DFT results

We ran LDA+SOC on Ir₃Ti₂Ca (P4/mmm) and found that its density of states within about 0.2 eV of the Fermi energy is 0.584 states/eV per atom.